[optB86b-vdW] TiSnS3Se in P3m1, Zr substituting for Ti (next to 3 S and 3 Se), 1 in 6 (remark: doubtful: it includes the strain energy of another functional's geometry): substitutional energy = -0.79 eV
[PBE] Al2CS in R3m: DOS within ~0.2 eV of EF = 0.137 states/eV per atom
[PBEsol] rhombohedral ordered In0.75Al0.25As in R3m, #160, Al_{As}^0 center (site 4 of 4), 32 atoms/cell: mean outward displacement of first-shell atoms from the defect site = 0.025 angstrom, greatest distance moved by any host atom = 0.065 angstrom
[PET-OMAD-S+D3(BJ) (machine-learned potential)] monoclinic ScBiSb2Te6 in Pm, #6: formation energy from the elements = -0.40 eV atom⁻¹
[HSE06] ordered Sn0.5Ge0.5S2, Al_{Ge} center in a sheet, doped with 25% aluminum (remark: doubtful): EA = 6.83 eV
[PBE] (110) tetragonal RhPtAl2 surface in P4/mmm, #123, 6.6 Å thin film: workfunction = 4.84 eV
[PBEsol] (110) B2 VFe surface, 6.0 Å thin film (remark: doubtful): net spin moment = 0.06 μ_B/atom
[r2SCAN] (010) orthorhombic TaW6 surface in Fmmm, #69, 9.0 Å thin film: mean NN distance = 2.701 angstrom, slab thickness between the outermost nuclei = 6.966 angstrom, closest atom–atom distance = 2.676 angstrom
[PBEsol] Hg2P3Cl in C2/c, (001) surface, 3.7 Å film: surface energy = 0.39 J m⁻²
[PBE] trigonal TaNbVN3 in P3m1, #156: formation energy from the elements = -1.12 eV atom⁻¹
[revPBE+D3(BJ)] LiAgS in I4/mmm: orientationally averaged effective hole mass (harmonic average) = 1.348 m_e
[PBE+D3(BJ)] InAlP2 in Cm, (010) surface, 8.0 Å film: valence band maximum below the vacuum level = 5.58 eV